Simulation summary

Ga4 In4 S1 Se7 in Cm, Cd substitutional on Ga (site 1 of 4), 1 in 8
functional: r2SCAN+D3(BJ)
energy of substitution: 0.84 eV

Mg5Pd in P31m, Pt substituting for Pd, 1 in 12
functional: r2SCAN+rVV10
D(E) averaged from about 0.4 eV below to about 0.4 eV above EF: 0.364 states/eV per atom

Mg1 Pd4 Sb3 Sr2 in P-4m2, Bi substitutional on Sb (5-fold site), 16.7% Bi
functional: r2SCAN meta-GGA
a-axis length: 4.609 Å
c: 10.87 Å
mean distance between the dopant and its 5 nearest neighbours: 2.787 Å
ΔV_atom/V_atom: 1.185 %

In1 Pd1 Ti1 in P6₃/mmc, neutral antisite In on the Ti sublattice, 36-atom cell, from the pure elements
functional: r2SCAN+SOC
remark: doubtful: it includes the strain energy of another functional's geometry
formation energy E_f: 0.82 eV

La1 Ni4 Pt1 in Cmmm
functional: MACE-MPA-0 (machine-learned potential)
arithmetic mean of the Voigt and Reuss shear moduli: 63.23 GPa
isotropic Young's modulus in the Voigt–Reuss–Hill (VRH) scheme: 164.9 GPa
Poisson's ratio (Hill): 0.304
vL (polycrystal): 4.671 km/s
shear sound speed (polycrystalline): 2.479 km/s
θD from the mean sound velocity: 332.3 K

Ga1 Mg1 Nb1 Os1 in F-43m
functional: r2SCAN meta-GGA
atomic volume: 15.4 Å³/atom

Mo2 S8 Ta1 Zr1 in P-6m2
functional: rMS-RPBEl
D(E) averaged from about 0.4 eV below to about 0.4 eV above EF: 0.284 states/eV per atom

Ca4 Pb1 Te5 in I4/mmm, (100) facet, 4.5 Å film
functional: DFT (PBEsol)
ionization potential (IP): 4.90 eV